Simulation summary

In-Ga-Zn oxide (amorphous, 1:2:1 metal atomic ratio), Ga atom (with a share of the trapped electrons; neighbours O at 1.85, 1.90 and 1.93 Å; nearest metal Ga at 2.48 Å; 1.8 Å from the defect) at an O vacancy (charge 0; the missing O was bonded to 1 In and 2 Ga; nearest metals Ga at 1.5 Å, Ga at 1.8 Å, In at 2.9 Å, In at 2.9 Å and Zn at 3.2 Å)
functional: LAK ΔSCF on r²SCAN geometries
remark: not checked against measurements; a learned potential made the glass
Ga 2p chemical shift in binding energy, referenced to the average of all Ga sites in the defect-free film: -0.47 eV